At the HSE06-D3(BJ)//r2SCAN+rVV10 with a CCSD(T) cluster correction level, the reaction O-H* + GeCl4 → O-GeCl3* + HCl (first ligand exchange) on OH-terminated α-cristobalite SiO2(101) with 4.9 OH nm⁻² as single silanols (1.63 nm² surface cell) (remark: r2SCAN+rVV10 missed its lab check on barriers; a higher saddle may lie on the way) shows an E_act (adsorbed reactants → TS) of 0.92 eV, a transition-state energy relative to the separated reactants of 0.44 eV, a back-reaction barrier from the surface-bound products of 1.05 eV and an overall ΔE‡ including the desorption step (greatest rise from any state to any that follows it) of 0.92 eV. At the r²SCAN level, an H atom (neighbours In at 1.84 Å (which has 5 O), In at 2.30 Å (5 O); nearest O at 2.63 and 2.67 Å) at interstitial H (charge -1; as H on metal; nearest metals In at 1.8 Å, In at 2.3 Å, Ga at 3.2 Å, Zn at 3.5 Å and Ga at 3.5 Å) in reduced-density amorphous InGaZnO4 (ρ = 5.53 g cm⁻³) (remark: such values missed their lab check, which had only other elements; a learned potential made the glass; usually not the lowest form at this charge) shows a nuclear quadrupole coupling constant C_Q of ²H of 0.039 MHz and a η_Q of 0.37.